Computed values

As measured, unstrained Ta2O5 (phase not stated) has a band gap of 4.0 eV. HSE predicts that Ta2O5 [Pmmn] (+2% uniaxial strain along [001], other dimensions held) has a calculated energy band gap of 4.1 eV. r²SCAN+SOC predicts that Ba3Sr2N2S2 [Cm] has a calculated energy band gap of 0.8 eV.